Simulation summary

gas-phase reaction e + Mo(CO)5(N2) → N2⁺ + Mo(CO)5 + 2e / ωB97M-V//ωB97X-D3(BJ) (remark: not checked against measurements) / reaction threshold energy from thermochemistry at 0 K 16.72 eV
gaseous TaCl4(OiPr), name: tetrachloro(isopropoxo)tantalum / binary-encounter-Bethe (BEB) theory on Hartree-Fock orbitals with an ωB97M-V threshold (remark: not checked against measurements; Hartree-Fock's electronic state may differ from DFT's) / electron-impact ionisation rate coefficient for Maxwellian electrons at kT = 2 eV 2.8e-16 m³/s / electron-impact ionisation rate coefficient for Maxwellian electrons at kT = 3 eV 3.1e-15 m³/s / electron-impact ionisation rate coefficient for Maxwellian electrons at kT = 5 eV 2.5e-14 m³/s / electron-impact ionisation rate coefficient for Maxwellian electrons at kT = 10 eV 1.5e-13 m³/s
aqueous SiF$_{3}$-OSi(OSiH$_{3}$)$_{3}$ + HF reaction (Si–O cleavage, SiO$_{2}$ cluster model), 3 further explicit waters, etchant at 1 mol/L, associative path / ωB97M-V/SMD//B3LYP-D4 (remark: this method missed its lab check; the change with temperature is unreliable) / ΔG‡ at 80 °C (maximum rise in G from the reactants or any prior minimum) 41.0 kJ mol⁻¹ / log₁₀(k$_{TST}$/s⁻¹) per bond (80 °C, [etchant] = 1 M) 6.8
amorphous indium-gallium oxide (1:5 In:Ga), In atom (bonded to 5 O; 3.50 Å from the defect) at an O vacancy (charge 0; the missing O was bonded to 4 Ga; nearest metals Ga at 1.3 Å, Ga at 1.6 Å, Ga at 2.3 Å, Ga at 2.3 Å and Ga at 3.4 Å) / DFT-r2SCAN (remark: such values missed their lab check, which had only other elements; a learned potential made the glass) / C_Q (e²qQ/h) of ¹¹⁵In 319 MHz / asymmetry parameter η of the electric field gradient tensor 0.18
isolated neutral Se–W atom pair, lowest electronic state found, relative to the separate atoms / scalar-relativistic MP2 (remark: not checked against measurements; lacks spin-orbit coupling, which matters here) / V(r = 1.6 Å) 8.164 eV / V(r = 1.8 Å) -0.461 eV
N in place of O in the a-Al$_{2}$O$_{3}$ stack between TaN(001) electrodes, 2.1 Å from the electrode's outer plane at interface 1, at a site bonded to 2 Al + 1 Ta, 8.0×10¹³ per cm² / LAK (remark: one site in one model) / Bader electrons gained by the electrode from the defect -0.49 / Bader charge of the N atom -2.19 e
a 5-atom Rh cluster on fluorinated α-Al2O3(0001), with 15.3 bridging F per nm², lowest form found, unreacted with the surface / rev-vdW-DF2 (remark: the same calculation in r2SCAN+rVV10 missed its lab check) / energy gain per atom on clustering of isolated adatoms (positive if clustering is favourable) 3.02 eV / detachment energy of one atom to an isolated adatom 4.29 eV / energy per metal atom referenced to the bulk phase of the metal 2.96 eV / mean adsorption energy per atom relative to free atoms (positive = exothermic) 3.15 eV / energy cost of dividing into two surface-bound clusters with 3 and 2 atoms 4.77 eV
reaction Ir(CO)(NH$_{3}$)(g) → Ir(CO)(g) + NH$_{3}$(g) / ωB97M-V//ωB97X-D3(BJ) (remark: not checked against measurements) / ΔE$_{diss}$(0 K) 1.76 eV
gas-phase dissociative electron attachment e⁻ + CoMe2 → CoMe + CH3⁻ / PBE0-D3(BJ)//ωB97X-D3(BJ) (remark: not checked against measurements) / reaction threshold energy from thermochemistry at 0 K 2.19 eV
t-hafnium oxide, hafnium-site arsenic / DD-RSH-CAM (remark: this charge state isn't settled) / minimum As–O interatomic distance in charge state +1 1.70 Å / off-center displacement of As (charge state +1) 0.00 Å / minimum As–O interatomic distance in charge state -1 1.79 Å / off-center displacement of As (charge state -1) 0.51 Å / minimum As–O interatomic distance in charge state -3 1.88 Å / off-center displacement of As (charge state -3) 0.98 Å
aqueous cleavage of the Si-H bond of SiH(SiH3)2-H (a cluster model of silicon) by HF2⁻ with NH4⁺, 3 further explicit waters, etchant at 1 mol/L, its parts already together, associative path / DLPNO-CCSD(T)/CBS//B3LYP-D4 plus ωB97M-V/SMD solvation (remark: this method missed its lab check) / free energy of the pre-reaction complex with respect to the isolated reactants at 25 °C 31.6 kJ mol⁻¹ / G$_{rel}$ of the 1st TS (Si–F formation with 2-fold H transfer, 25 °C, separated reactants as reference) 89.3 kJ mol⁻¹ / relative Gibbs energy of the intermediate adduct (25 °C, separated reactants taken as zero) 83.3 kJ mol⁻¹ / ΔG$_{TS2}$ (Si-H breaking + H transfer, T = 25 °C, relative to the free reactants) 94.5 kJ mol⁻¹ / Gibbs free energy of the product complex relative to the separated reactants at 25 °C -30.6 kJ mol⁻¹
aqueous-phase oxidation of GeH(SiH$_{3}$)F-SiH$_{3}$ (a cluster representing SiGe) at the Ge-Si bond by the HO$_{2}$⁻ ion, 3 further explicit waters, etchant at 1 mol/L, multistep oxidation / r2SCAN-D4/SMD//B3LYP-D4 (remark: this method missed its lab check; no saddle was found, so a constrained structure stands in for it) / ΔG of TS1 for Ge-O bond formation at 25 °C with respect to the separate reactants 22.2 kJ mol⁻¹